Calculated properties

Fr2GeCl4 (I4/mmm)
functional: PET-MAD-S 1.6 (machine-learned potential)
V/N: 34.5 Å3/atom